compound  case  functional  remark  result
amorphous In-Ga-O with In:Ga = 1:5  O vacancy (charge +1; the missing O was bonded to 1 In and 2 Ga; nearest metals Ga at 1.5 Å, Ga at 2.0 Å, In at 2.5 Å, Ga at 3.3 Å and Ga at 3.6 Å)  HSE06  not checked against measurements; a learned potential made the glass  energy relative to the mean of the two neighbouring charge states (positive if this form is never stable) 1.28 eV
a-InGaZnO4 model prepared by cooling at 270 K/ps  interstitial H (charge 0; as H on metal; nearest metals Zn at 1.8 Å, Zn at 2.0 Å, In at 2.3 Å, Ga at 2.7 Å and Ga at 3.1 Å)  HSE06  not checked against measurements; a learned potential made the glass  energy relative to the mean of the two neighbouring charge states (positive if this form is never stable, counting only the hydride at -1) 2.18 eV